1. BaAuAgGe2 (I-4m2): BLYP (remark: doubtful: it includes the strain energy of another functional's geometry) heat of formation -0.4 eV per atom
2. TiW2N3 (Cm): HSE06 (remark: doubtful: it includes the strain energy of another functional's geometry) heat of formation -0.8 eV per atom
3. W3Cu2 (I4/mmm): PET-OMat-S (machine-learned potential) heat of formation 0.3 eV per atom
4. Y3Zr3Sb2As4 (P-1): r2SCAN heat of formation -1.4 eV per atom
5. Co3CdN (Pm-3m): PBEsol heat of formation -0.1 eV per atom
6. Na3SbSe4 (I-42m): WC (remark: doubtful: it includes the strain energy of another functional's geometry) heat of formation -0.6 eV per atom
7. AgSc3As2Se2 (P-4m2): rMS-RPBEl heat of formation -0.9 eV per atom
8. FeCoSn2Si2 (C2): PBEsol heat of formation -0.1 eV per atom